DFT results

With rev-vdW-DF2, we obtain for Zr₄Se₃Te₅ in Pm a V/N of 28.6 Å³/atom.
With DFT (PBEsol), we obtain for calcium zinc phosphide (CaZn₂P₂) in P3̄m1 (biaxially strained by +1% in the (0001) plane) a lowest ω_opt(Γ) (< 0 if imaginary) of 89.75 cm⁻¹.
Calculations on Mo₄SSe₅Te₂ in P3m1 (P3m1 ordering, 4% unlike pairs) with PBE0@PBE yield a calculated VBM–CBM gap of 1.54 eV.
With LAK, we obtain for barium titanium tin oxide (Ba₂TiSnO₆) in P4/mmm (remark: doubtful) a hole effective mass (harmonic mean over directions) of 1.191 mₑ.